First-principles data

- MgMnC2O6 (R-3): r2SCAN largest on-site spin moment 4.456 μB
- Ga2ScLa (P4/mmm): BEEF-vdW density of states within about 0.2 eV of the Fermi energy 0.643 states/eV per atom, avg. Fermi velocity v_F 3.581 10⁵ m/s
- tetrataenite (FeNi), (110) biaxial strain, ε = +1.5%: HSE03 total magnetic moment per atom 2.1 Bohr magnetons per atom; vs observed: unstrained Fe0.5Ni0.5 (alloy, Fm-3m): saturation moment per atom = 1.56 μB (single crystal, 300 K, disordered, volume magnetization)
- PbSnCo (Ima2): PET-OMat-S (machine-learned potential) K_0 74 GPa
- Al4Co3Ru (P4/mmm): LDA enthalpy of formation -0.7 eV atom⁻¹
- GaLiSTe (I2_12_12_1): r2SCAN (remark: without LO-TO splitting) ω_max(Γ) 333 cm-1
- TlNaSe2 (R3m): PBEsol volume per atom 25 Å3/atom
- CuCd2Ti6 (Fmmm), uniaxial [010] strain of +2.25%, laterally clamped: HISS density of states within about 0.2 eV of the Fermi energy 0.332 states/eV per atom
- Ca6SSe5 (C2/m): r2SCAN directionally averaged hole effective mass (harmonic mean) 0.445 m_0, highest Gamma-point phonon wavenumber of the calculated cell 260.7 cm-1
- ZnSr2Ge3 (Cm): PBEsol enthalpy of formation -0.5 eV atom⁻¹
- La2PdCuGe2 (P-6m2), at 3 GPa: optPBE-vdW density of states within about 0.2 eV of the Fermi energy 0.699 states/eV per atom
- lithium hexafluorotantalate (LiTaF6) (Fm-3m): PBEsol (remark: without LO-TO splitting) ω_max(Γ) 699 cm-1